Calculated properties

Compound; Space group; Case; Functional; Remark; Result
substrate-free ZrO₂ film with a thickness of 2 cation layers, cut parallel to the (100) plane of the polar Pca21 crystal; -; P ∥ c, 2 × (O → 2 F) per face, 26 Å² cell; r2SCAN+rVV10; not checked against measurements; "surface energy σ (mean of both faces, relative to the crystal and free HF and H2O at 0 K) -1.11 J m-2; total energy referenced to the monoclinic (P21/c) bulk crystal and isolated HF and H₂O at T = 0 K -859.1 meV per cation; relative energy of the parent bulk polymorph, referenced to bulk monoclinic P21/c 34.8 meV per cation; absolute vacuum-level difference between the two surfaces 0.00 eV"
free-standing Hf₀.₅Zr₀.₅O₂ slab (parent phase: monoclinic P21/c, orientation: (1̄11), cation layers: 5); -; ordering: alternating Hf/Zr planes, added O (as peroxide): 4 per face per cell, cell area: 44 Å²; LDA on r2SCAN+rVV10 geometries; not checked against measurements; "surface energy σ (mean of both faces, relative to the crystal and free O2 at 0 K) 1.62 J m-2; energy with respect to the bulk monoclinic (P21/c) phase and isolated O₂ at 0 K 443.3 meV per cation; energy of the peroxide-bearing film minus that of the bare film and the O₂ consumed, per added O 0.188 eV; absolute vacuum-level difference between the two surfaces 0.01 eV"
a free-standing (-101) film of 8 cation layers cut from monoclinic (P21/c) HfO2; -; bare; one-shot HSE06 on r2SCAN+rVV10 orbitals and geometries; not checked against measurements; "surface energy σ (mean of both faces) 1.47 J m-2; energy with respect to the bulk monoclinic (P21/c) phase 398.5 meV per cation"
RuAl (ruthenium aluminide); Pm3̄m, #221; (210) face, vicinal of (110), no reconstruction, lowest-energy step termination at mid-range μ in PBEsol, lowest CN = 8 (Al), Al step excess of +0.5 atoms per period over bulk and terrace contributions; LDA on rescaled PBEsol geometries; not checked against measurements; surface energy σ (chemical potentials midway between the pure elements' limits) 2.24 J m-2
TaSi₂ (tantalum disilicide); P6₄22, #181; (0001) face; rev-vdW-DF2; not checked against measurements; surface energy σ 2.56 J m-2
CoSi2; -; (112) surface, fluorite structure, unreconstructed, terrace ending in a whole Si-Co-Si layer, vicinal to (111), lowest-energy edge termination in PBEsol at midway chemical potentials, whose least coordinated atom is Si with 5 neighbours, with 1 more Si atom per period than the crystal and its terraces would have; RPBE on rescaled PBEsol geometries; not checked against measurements; surface energy σ (chemical potentials midway between the pure elements' limits) 1.64 J m-2
free-standing (0001) film of 8 cation layers cut from layered hexagonal (P63/mmc) ZnO; -; clean slab, indexed to a 3.4 × 3.4 × 4.4 Å bulk cell; PBEsol on r2SCAN+rVV10 geometries; not checked against measurements; "surface energy σ (mean of both faces) 0.47 J m-2; E_rel (ref. bulk WZ, P63mc) 196.0 meV per cation; energy of the crystal that it was cut from relative to the bulk wurtzite (P63mc) phase 122.7 meV per cation; absolute vacuum-level difference between the two surfaces 0.01 eV"
free-standing fluorite (Fm-3m) CeO₂(100) slab with 2 cation layers; -; clean surface; PBEsol on r2SCAN+rVV10 geometries; "not checked against measurements; it may have no barrier to the lower form; only metastable"; "surface energy σ (mean of both faces) 1.70 J m-2; energy relative to the bulk cubic (fluorite, Fm-3m) phase 1559.2 meV per cation; absolute vacuum-level difference between the two surfaces 0.03 eV"
Pt₂Si (diplatinum silicide); I4/mmm, #139; (103) face, outer planes as cut: Pt/Si/Pt/Pt at depths of 0.0/0.4/0.9/1.8 Å, axes: 4.0 × 4.0 × 6.0 Å; r2SCAN+rVV10//rev-vdW-DF2; not checked against measurements; surface energy σ 2.15 J m-2
unsupported 4-cation-layer slab model of the brookite TiO₂ (111) surface; -; clean slab, indexed to a 9.2 × 5.4 × 5.1 Å bulk cell; one-shot HSE06 on r2SCAN+rVV10 orbitals and geometries; not checked against measurements; surface energy σ (mean of both faces) 0.87 J m-2
Ni2Si; Pnma; (011) surface, outer planes as cut: Ni2/Si2/Si2/Ni2 at depths of 0.0/0.2/1.1/1.2 Å, axes: 5.0 × 3.7 × 7.0 Å; RPBE//rev-vdW-DF2; not checked against measurements; surface energy σ (at mid-range chemical potentials) 1.81 J m-2
IrSi (iridium monosilicide); Pnma, #62; (011) face, outer planes as cut: Ir2/Si2/Si2/Ir2 at depths of 0.0/0.8/1.9/2.7 Å, axes: 5.6 × 3.3 × 6.3 Å; r2SCAN+rVV10//rev-vdW-DF2; not checked against measurements; surface energy σ 2.98 J m-2
freestanding (100)-oriented film of rocksalt GaN (Fm-3m, 5 cation layers thick); -; clean surface; r2SCAN on r2SCAN+rVV10 geometries; not checked against measurements; "surface energy σ (mean of both faces) 1.09 J m-2; E_rel (ref. bulk WZ, P63mc) 1171.9 meV per cation; energy of the crystal that it was cut from relative to the bulk wurtzite (P63mc) phase 929.5 meV per cation; absolute vacuum-level difference between the two surfaces 0.01 eV"
NiAl (nickel monoaluminide); Pm3̄m, #221; (4 3 -1) surface, unreconstructed (110) vicinal; GGA-PBEsol; not checked against measurements; surface energy σ 2.03 J m-2